First-principles data

Crystal & Functional & Remark & Result \\
\hline
TiW(111) [bcc (111)]/Hf₃Al₃C₅(0001) stack & r²SCAN+rVV10 & - & separation work 3.59 J m⁻²; shortest film–substrate distance 2.27 angstrom; work function difference (TiW minus Hf₃Al₃C₅) 1.11 eV \\
nickel(111)/B-terminated magnesium diboride (0001) (aluminium diboride structure) & r²SCAN+rVV10 & - & interlayer distance at the interface 1.64 angstrom \\
NiGa on top of silicon(111) & r2SCAN meta-GGA & - & interface energy E_int 0.43 J m⁻² \\
vanadium aluminum carbide (0001)/tin tungstate (010) stack & r²SCAN+rVV10 & this method failed a lab check: work of separation & separation work 1.30 J m⁻² \\
tetragonal barium titanate (100)/PdP₂O₆(210) stack & r²SCAN+rVV10 & - & separation work 0.76 J m⁻²; shortest film–substrate distance 2.74 angstrom; interface dipole potential -3.68 eV \\
4H-SiC–ZnO₀.₇₃N₀.₁₈ interface & r²SCAN with hybrid band edges & a learned potential made the glass & valence band offset (VBO, hole barrier) 1.337 eV \\
hafnium digermanide (010)/cubic zirconia(110) stack & r²SCAN+rVV10 & - & shortest film–substrate distance 2.12 angstrom; interface dipole potential 2.21 eV \\
copper indium diselenide (101)/zinc tin phosphide (101) heterostructure, lattice match 2 & r²SCAN+rVV10 with dielectric-dependent hybrid r²SCAN band edges & this method missed its lab check & valence band offset ΔE_v (positive if lower in ZnSnP₂) -0.33 eV; conduction band offset ΔE_c (positive if lower in ZnSnP₂) -1.33 eV \\
PbHfO3/Ba0.5Pb0.5Sn0.5Ti0.5O3 on PbHfO3(001) & a dielectric-dependent hybrid + SOC & - & valence band offset ΔE_v (positive if lower in Ba₀.₅Pb₀.₅Sn₀.₅Ti₀.₅O₃) 0.656 eV; calculated bandgap of PbHfO₃ 3.484 eV; calculated bandgap of Ba₀.₅Pb₀.₅Sn₀.₅Ti₀.₅O₃ 4.046 eV \\
Fm-3m Rh(111) on P-3m1 CaZn2As2(0001) & r²SCAN+rVV10 with HSE06 band edges & this method failed a lab check: a barrier's change between two metals on one substrate & E_c − E_F at the interface 0.58 eV; E_F − E_v at the interface 0.63 eV \\
ruthenium diarsenide (010)/rhombohedral indium monoselenide (0001) heterostructure & r²SCAN+rVV10 with HSE06 band edges & - & valence band offset ΔE_v (positive if lower in InSe) -0.14 eV; conduction band offset ΔE_c (positive if lower in InSe) -0.27 eV \\
zinc tin phosphide (100)/AlGaAs₂(001) [zincblende (100)] heterostructure, lattice match 2 & r²SCAN+rVV10 with HSE06 band edges & not checked against measurements & valence band offset ΔE_v (positive if lower in AlGaAs₂) -0.08 eV; conduction band offset ΔE_c (positive if lower in AlGaAs₂) -0.11 eV \\
P-3m1 Ta2C(0001) on Fd-3m LuIr2(111) & r²SCAN+rVV10 & - & separation work 5.76 J m⁻²; shortest film–substrate distance 2.67 angstrom; work function difference (Ta₂C minus LuIr₂) -0.44 eV \\
copper(I) bromide (110)/germanium(110) stack, lattice match 2 & r²SCAN+rVV10 & - & separation work 0.94 J m⁻²; shortest cross-interface distance d_min 2.27 angstrom; interface dipole energy 0.44 eV \\
Lu₂WO₆(001)/gadolinium oxide (110) heterostructure & r²SCAN+rVV10 with HSE06 band edges & 4f levels left out & valence band offset ΔE_v (positive if lower in Gd₂O₃) 0.23 eV; conduction band offset ΔE_c (positive if lower in Gd₂O₃) -0.42 eV \\
CaTa₄O₁₁(112̄0)/SiGe(110) heterostructure & r²SCAN+rVV10 with HSE06 band edges & - & valence band offset ΔE_v (positive if lower in SiGe) -3.73 eV; conduction band offset ΔE_c (positive if lower in SiGe) 0.21 eV \\